r2SCAN+rVV10 predicts that CdC₄O₄·2H₂O (No. 14) has a mean Bader charge (Cd) of 1.42 e, a mean Bader charge (H) of 0.65 e, a mean Bader charge (C) of 0.88 e and a mean Bader charge (O) of -1.26 e. DFT (r2SCAN) predicts that intermetallic ScPd₆Ga (No. 65) has a mean Bader charge (Sc) of 1.66 e, a mean Bader charge (Pd) of -0.39 e and a mean Bader charge (Ga) of 0.67 e. DFT (r2SCAN) predicts that ScZrNi2Sb2 (I-42d) has a mean Bader charge (Sc) of 1.53 e, a mean Bader charge (Zr) of 1.53 e, a mean Bader charge (Ni) of -0.83 e and a mean Bader charge (Sb) of -0.70 e. DFT (r2SCAN) gives Y₄C₂BiS (No. 187) a mean Bader charge (Y) of 1.79 e, a mean Bader charge (C) of -2.32 e, a mean Bader charge (Bi) of -1.05 e and a mean Bader charge (S) of -1.48 e.